CeAg2In Heusler compound was studied in r2SCAN, where its interband contribution to ε2 at 3 eV equals 12 and its interband contribution to ε2 at 5 eV equals 7.6.